Computed values

According to r2SCAN meta-GGA, Cr$_{5}$Se$_{8}$ (space group C2/m) has a volume of 22.9 Å³/atom.
At the r2SCANh level, CuAlSeS (space group I2$_{1}$2$_{1}$2$_{1}$) (remark: without LO-TO splitting) shows a top zone-centre optical mode of 424 cm^-1.
According to linear response in r2SCAN, D022-TiGa$_{3}$ (space group I4/mmm) has an EPC constant λ (r2SCAN, SOC-corrected where applicable) of 0.23.
According to r2SCAN+rVV10, Ga$_{5}$P$_{3}$Se$_{3}$ (space group Pmm2) has an incompressibility of 63 GPa.
At the r2SCAN meta-GGA level, the (11$\bar{2}$0) surface plane of LaMg$_{2}$Ni$_{9}$ (space group R$\bar{3}$m) shows a γ$_{surf}$ of 1.81 J/m2.
At the r2SCAN meta-GGA level, LiPd6Te (space group I4/mmm) shows an incompressibility of 143 GPa.
According to PBE0, Bi2SiO5 (space group Cmc21) has an E$_{form}$ of -1.84 eV per atom.
According to r2SCAN meta-GGA, BeSiAsP (space group Cc) has a lattice thermal conductivity along the a axis at 300 K from the Boltzmann transport equation with r2SCAN of 74.58 W/mK, a component of the lattice thermal conductivity tensor along b at 300 K (DFT-r2SCAN, BTE) of 74.69 W/mK, a κ$_{L}$ along c at 300 K (r2SCAN-BTE) of 79.97 W/mK, a mean free path above which phonons carry half of the heat at 300 K (Boltzmann transport, r²SCAN) of 559.5 nm, a κ$_{L}$ (avg., isotopically pure, 300 K, r2SCAN-BTE) of 76.70 W/mK and a four-phonon (4ph) share of scattering among the phonons responsible for heat transport at 300 K from the Peierls–Boltzmann equation in r2SCAN of 5.0 %.